Simulation summary

CH3C(O)2CHC(CH)O adsorbed on Rh(100) by r2SCAN+rVV10//rev-vdW-DF2 (remark: the same calculation in rev-vdW-DF2 missed its lab check) => E_form (ref. CH4(g), H2O(g), H2(g)) 5.71 eV